compound	space group	system	functional	remark	result
SnPt2Se6	P-31m, #162	-	rev-vdW-DF2	-	lowest optical phonon at the zone centre (negative if imaginary) 59.90 cm⁻¹
ordered InSe0.75S0.25	Pm, #6	sheet, 1 layer	r2SCAN+rVV10	doubtful: it includes the strain energy of another functional's geometry	formation energy -0.62 eV per atom
Zr4PtGa	P4/mcc, #124	-	DFT-r2SCAN	-	lattice constant a 6.700 Å; lattice constant c 5.452 Å; density 8.546 g/cm³; mean distance to the nearest neighbour 2.814 Å; shortest distance between two atoms 2.726 Å
Ti4AuZnC2	P-6m2	(11-20) surface, 4.5 Å film	DFT-r2SCAN	-	mean distance to the nearest neighbour 2.189 Å; distance between the film's outermost nuclei 3.583 Å; shortest distance between two atoms 1.988 Å